Calculated properties

Task: estimate the PBE0-D3(BJ)/SMD//B3LYP-D4 with no outer waters result for the aqueous conversion of [Ce(C3H2O4)2(H2O)4] (square antiprismatic, singlet, ligand bound by 4 carboxyl O) to [Ce(C3H2O4)2(H2O)5] (tricapped trigonal prismatic, singlet, ligand bound by 4 carboxyl O) (balanced by liquid water; ligand, in any protonation state: malonate) (remark: not checked against measurements).
Answer: ΔG°(25 °C) 21.0 kJ mol⁻¹

Q: What does harmonic transition-state theory on rev-vdW-DF2 give for the reaction SiH2Cl2* → SiH2Cl* + Cl* on Si-terminated PtSi(011) (axes b < a < c) precovered with 17.7 Pt per nm² (in-plane cell area 1.58 nm²) (remark: this method missed its lab check on clean surfaces' barriers; an adsorbed state may be short-lived; it may split as it lands; the path may rise further; only an estimate, as no saddle converged; further bonds break past the saddle)?
A: The log10 kf(200 °C) in s⁻¹ is 11.3, the log10 kf(300 °C) in s⁻¹ is 11.5 and the log10 kf(400 °C) in s⁻¹ is 11.6.